Simulation summary

Ca4SrSe5(010) (No. 12), Ca4SrSe5 termination above Ca4SrSe5 by r2SCAN+rVV10 => filled surface-state position with respect to the VB maximum 0.52 eV, direction-averaged surface stress (tensile positive) 0.6 N/m
C8H12Li2N2O13(010) (No. 11), HO2 (out of C2HO2) termination above 2 H, 2 C (out of C2HO2), O, O, O, 2 C, 3 H, Li2O3N2, 3 H, 2 C, O, O, O and C2HO2 by r2SCAN+rVV10 => filled surface-state position with respect to the VB maximum 0.31 eV, direction-averaged surface stress (tensile positive) 0.2 N/m
PrKSiS4(10-1) (No. 4), Pr termination above S by r2SCAN+rVV10 (remark: 4f levels left out) => filled surface-state position with respect to the VB maximum 0.42 eV, direction-averaged surface stress (tensile positive) -0.1 N/m
pyrite-type RuS2(100) (No. 205), S termination above Ru by r²SCAN => filled surface-state position with respect to the VB maximum 0.24 eV, direction-averaged surface stress (tensile positive) 0.3 N/m